{"compound": "hafnium tin sulfide HfSnS4", "space_group": "Imma, #74", "method": "PW91", "m_e* [m0]": 0.19}